Computed values

## LaBi2AlO6 [R3], Sc substituting for La, 1 in 4
DFT (PBEsol) results
unit cell dimension a: 5.769 Å
c-axis lattice parameter: 14.37 Å
mean dopant–neighbour distance over the 6 closest atoms: 2.155 Å
relative change in volume per atom: -2.672 %

## Cs2PoI6 [Fm-3m], (111) surface, 20.3 Å film
GAM results
computed minimum direct energy gap: 1.580 eV

## Ag1 In5 S4 Se4 [#111], substitutional P on the Se site (P_Se), 1/8 substitution
hybrid DFT (HSE06) results
remark: doubtful: it includes the strain energy of another functional's geometry
energy of substitution: 2.04 eV

## CaPd6Cu6 [C2/m], neutral Cu-on-Pd antisite (site 3 of 3), 26-atom cell, from the pure elements
DFT (r2SCAN) results
formation energy: 0.48 eV

## PdIn2 [I4/mcm], neutral N interstitial, 24-atom cell
MS1 results
N(E) within ~0.4 eV of EF: 0.387 states/eV per atom

## Co4 Cu1 Ti3 [#166], neutral Cu on the Ti site (Cu_Ti) (8-fold site), 32-atom simulation cell, with respect to the elemental phases
DFT (r2SCAN) results
formation energy: 1.04 eV

## Cd1 Hg1 Se3 Zn1 [#8], (010)-oriented surface, 4.2 Å thin film
optB86b-vdW results
remark: doubtful: it includes the strain energy of another functional's geometry
surface energy per unit area: 0.34 J/m²

## VRuFePt [Pmmm], Au substituting for Pt, 1 in 8
DFT (r2SCAN) results
remark: doubtful
N(E) within ~0.4 eV of EF: 0.699 states/eV per atom
spin polarization near the Fermi level: -47.31 %
net spin magnetization integrated over the cell: 19.38 μB
largest local magnetic moment (spin contribution): 3.139 μB

## Bi2 Sb2 Se3 Te3 [#12], neutral vacant Sb site (Va_Sb), 30-atom simulation cell, with respect to the elemental phases
r2SCAN+D3(BJ)-ATM results
remark: doubtful
formation energy: 2.17 eV

## HfTi4C2N3 [C2/m], (001) surface, 9.7 Å film
r2SCAN+SOC results
work function: 3.71 eV

## Mg2RhBiO6 [R3]
PBEsol+DMFT results
maximum long-time d-shell magnetic moment in the paramagnetic phase: 0.000 μB
max. instantaneous d moment: 1.146 μB

## B1 Ir1 N1 Sr1 [#129]
HSE12 results
N(E) within ~0.2 eV of EF: 0.211 states/eV per atom

## Sr2IrCoSi2 [P-4m2], Pt substituting for Ir, 1 in 4
hybrid DFT (HSE06) results
N(E) within ~0.4 eV of EF: 0.376 states/eV per atom

## BeP2 (beryllium diphosphide) [#15], substitutional Rh on the P site (Rh_P) (site 1 of 5), 1/16 substitution
DFT (PBEsol) results
energy of substitution: 1.39 eV

## Mg1 Pt1 Sc1 [#189], (10-10)-oriented surface, 6.1 Å thin film
HSE03 results
work function: 3.54 eV

## Hf5 Sn4 [#193], neutral Sn on the Hf site (Sn_Hf) (14-fold site), 36-site supercell
DFT (PBEsol) results
N(E) within ~0.4 eV of EF: 0.510 states/eV per atom